Computed values

Crystal; Case; Method; Remark; C 1s core-level shift with respect to C bound to H, 2 C and Hf in gas-phase CpHf(NMe2)3 [eV]
silanol-terminated SiO₂ (α-cristobalite, (101) face) with 4.9 single ≡Si–OH sites per nm²; "C atom (in a molecule with no bond to the surface; bonded to H, 2 C and Hf; one of 5 alike) of intact adsorbed HfCp(NMe2)3, at a coverage of 0.61/nm²"; HSE06 ΔSCF on r2SCAN+rVV10 geometries; not checked against measurements; 0.39